ScYB4 (No. 191) | isotropic Eliashberg theory in PBEsol | isotropic Eliashberg Tc 0.2 K
ScLuSe3 (No. 148) | optB88-vdW | formation energy -1.79 eV per atom
rhodium dioxide (No. 205) | r²SCAN, from the optical spectrum | Drude plasma frequency 2.42 eV
NaSnO5P (No. 15), element: Sn | r²SCAN | range of ¹¹⁹Sn Mössbauer isomer shifts across sites 0.00 mm/s | ΔEQ(¹¹⁹Sn) 2.20 mm/s
Ti2BiKO6 (No. 99) | GGA-PBEsol | formation energy -2.51 eV per atom
ordered K0.5Li0.5N3 (No. 23) | r²SCAN | formation energy -0.14 eV per atom
In4NiSr (No. 63) | r²SCAN+rVV10 | width of the photon-energy range with indefinite permittivity 0.00 eV | CIE 1976 a,b chroma 3 | color coordinate L* 84 | CIE a* 1 | color coordinate b* 3 | minimum plasma energy over polarizations 3.97 eV
antimony tribromide (No. 63) | r²SCAN+rVV10 | ¹²¹Sb Mössbauer quadrupole coupling 1.26 mm/s